Computed values

Calculations on an ultrathin sheet of rhombohedral InGaSe3 (#160) (1 ML) with r2SCAN+rVV10 yield a directionally averaged hole effective mass (harmonic mean) of 0.569 mₑ.

With PBE0@PBE, we obtain for SnSiGe2O8 (P-1) a computed band gap of 4.5 eV.

With DFT (PBE), we obtain for a carbon atom occupying a nitrogen lattice site in hexagonal Zr2AlN (#194) (1-in-8 replacement) a unit-cell edge length a of 3.260 Å, a lattice parameter c of 14.42 Å, a ⟨d⟩ from the doped site to its 6 NNs of 2.279 Å and a relative change in volume per atom of 0.587 %.

With PBE+D3(BJ), we obtain for monoclinic NbW2S4Se2 (#8) a near-Fermi-level density of states (DOS, window half-width ≈ 0.4 eV) of 0.310 states/eV per atom.

Calculations on wolframite-type ScTaO4(001) surface (5.1 Å thick film) with DFT (PBEsol) yield a computed band gap of 2.9 eV.

With DFT (PBEsol), we obtain for Cu3Ni (Pm-3m) a near-Fermi-level density of states (DOS, window half-width ≈ 0.4 eV) of 0.552 states/eV per atom.

Calculations on monoclinic ordered ZnGeAs0.5P1.5 (#5) with DFT (PBE) yield a directionally averaged hole effective mass (harmonic mean) of 0.146 mₑ, a shear modulus (VRH average) of 45.78 GPa, a Young's modulus E in the Hill approximation of 112.8 GPa, a highest phonon frequency at q = 0 for the cell used in the calculation of 361.9 cm⁻¹, a mixing enthalpy with respect to I-42d ZnGeP2 and I-42d ZnGeAs2 of 4.090 meV per atom and a νH of 0.233.

Calculations on a neutral barium-site vacancy (site 1 of 3) in monoclinic Ba5SrO6 (#12) (24-atom cell, chemical potentials of the pure elements) with AM05 (remark: doubtful: it includes the strain energy of another functional's geometry) yield a formation enthalpy of 6.4 eV.

Calculations on a boron atom occupying a carbon lattice site (next to 6 V) in cubic V3WC4 (#221) (with 6.25% boron) with RPBE yield a near-Fermi-level density of states (DOS, window half-width ≈ 0.4 eV) of 0.541 states/eV per atom.

Calculations on the (10-10) surface of VMoN2 (P-3m1) (4.8 Å film) with DFT-LDA yield a near-Fermi-level density of states (DOS, window half-width ≈ 0.2 eV) of 0.592 states/eV per atom.

With DFT (r2SCAN), we obtain for a neutral carbon antisite on the niobium site in tetragonal TaNb2C3 (#139) (30-site supercell) a near-Fermi-level density of states (DOS, window half-width ≈ 0.4 eV) of 0.272 states/eV per atom.

With HSEsol, we obtain for In2Al3P3As2 (R3m) a computed band gap of 2.0 eV.